[ωB97X-D3(BJ)] gaseous PdMe, name: methylpalladium: net Hirshfeld charge on the Pd atom = 0.28 e, Hirshfeld (stockholder) charge of the coordinated methyl group = -0.28 e, Hirshfeld ρs(Pd) = 0.80, Hirshfeld spin population on the methyl ligand = 0.20
[HISS] interstitial O2 molecule in 3:1:1 amorphous In-Ga-Zn oxide (ratio In:Ga:Zn), site next to a void, relaxing at q = 0 to triplet O2 with one O–In bond of 2.61 Å and no metal bond on the other O (remark: a learned potential made the glass; not checked against measurements, and a related check on crystals missed; one site in one model): (0/2−) defect level below the bottom of the conduction band = 0.55 eV, (0/−) defect level below the bottom of the conduction band = 0.86 eV, (−/2−) defect level below the bottom of the conduction band = 0.24 eV
[HSE06 ΔSCF on r2SCAN+rVV10 geometries] low-cristobalite SiO2 (101) facet terminated by single silanols at 4.9/nm², O atom (in C4H11OSi; bonded to C and Si; accepting 2 H bonds from O) of the adsorbed product of the step O-H* + SiMe3(OEt) → O-SiMe2(OEt)* + CH4, θ = 0.61 nm⁻² (remark: not checked against measurements; the product may have lower forms): core-level O 1s binding-energy shift (relative to O bonded to C and Si in gaseous SiMe3(OEt)) = 1.00 eV
[PBEsol (partly with r2SCAN force constants) + T-matrix and Boltzmann transport] zinc-blende InAs, interstitial F, defects of charge -1 at 1 × 10²⁰ cm⁻³, no scattering by free electrons or holes (remark: the same calculation in r2SCAN missed its lab check on dopants that give free carriers; the defect's scattering is probably a little low; the host's gap nearly or wholly closes in this functional): ⟨τph-def⁻¹⟩ at 0.5 THz = 0.096 ns⁻¹, ⟨τph-def⁻¹⟩ at 1 THz = 4.2 ns⁻¹, ⟨τph-def⁻¹⟩ at 1.5 THz = 41 ns⁻¹, ⟨τph-def⁻¹⟩ at 2 THz = 24 ns⁻¹
[r2SCAN+rVV10] Cl adsorbed on clean Al(110), coverage 13.3 nm⁻², periodic surface cell, 0.90 nm² in area (remark: a rebuilt layer, which a real surface needn't reach): N_broken (back bonds, per cell) = 20
[ωB97M-V/SMD//B3LYP-D4] the second transition state in the aqueous oxidation of the Si-Ge bond of SiH(SiH3)2-GeH3 (a cluster model of SiGe) by HO2⁻, 3 further explicit waters, etchant at 1 mol/L, multistep oxidation; at this point: Ge-O forms, Si-Ge breaks, O-O breaks and H transfer: WBI(Si–Ge_leaving) = 0.59, central Si atomic charge (IAO) = 0.44 e, q_IAO(leaving Ge) = 0.05 e
[RPBE//rev-vdW-DF2] the reaction Mo((CH3)3CN)2Cl2* + H* → Mo((CH3)3CN)2Cl* + HCl* on Mo(110) (remark: probably too high; only an estimate, as no saddle converged): energy barrier measured from the isolated adsorbed reactants = 2.49 eV
[LAK on r2SCAN geometries] amorphous Ga-Zn oxide (Ga:Zn = 1:5), Zn atom (neighbours O at 1.92, 1.96, 1.99 and 2.10 Å; nearest metal Zn at 2.79 Å; 4.49 Å from the defect) at an O vacancy (charge +1; the missing O was bonded to 1 Ga and 3 Zn; nearest metals Ga at 1.5 Å, Zn at 1.9 Å, Zn at 2.2 Å, Zn at 2.3 Å and Zn at 3.4 Å) (remark: a learned potential made the glass; this form is never the stable one in HSE06): s-orbital spin population in the atom's PAW sphere = 0.002 electrons, p-orbital spin population in the atom's PAW sphere = 0.003 electrons, nd↑ − nd↓ in the atom's PAW sphere = 0.003 electrons